{"formula": "tetragonal Rb5PH2", "sg": "P4/mmm", "xc": "PBE+D3", "hole conductivity effective mass (directional harmonic mean) [m_e]": 0.993}
{"formula": "orthorhombic Mg3Se2S", "sg": "Imm2", "xc": "LDA", "remark": "doubtful", "hole conductivity effective mass (directional harmonic mean) [m_e]": 0.989}
{"formula": "ordered Zn0.5Cd0.5PS3", "case": "sheet, biaxially strained in plane by +1%", "xc": "PBE", "hole conductivity effective mass (directional harmonic mean) [m_e]": 0.728, "ΔE vs. the undeformed cell [meV per atom]": 1.477, "average in-plane stress (tensile positive) [N/m]": 0.814}
{"formula": "rhombohedral GaInO3", "sg": "R32", "case": "(0001) plane strained biaxially by -0.5%", "xc": "PBEsol", "remark": "doubtful", "hole conductivity effective mass (directional harmonic mean) [m_e]": 2.078}
{"formula": "rhombohedral Ge5Si9", "sg": "R3m", "xc": "revTPSS", "hole conductivity effective mass (directional harmonic mean) [m_e]": 0.158}
{"formula": "hexagonal ordered Sn0.5Si0.5O2", "sg": "P63mc", "xc": "PBE", "remark": "doubtful", "hole conductivity effective mass (directional harmonic mean) [m_e]": 2.788}
{"formula": "YScAl2O6", "sg": "P21/c", "xc": "PBEsol", "hole conductivity effective mass (directional harmonic mean) [m_e]": 1.157}
{"formula": "orthorhombic InSc2YN4", "sg": "Pmmm", "xc": "PBEsol", "remark": "doubtful", "hole conductivity effective mass (directional harmonic mean) [m_e]": 0.569}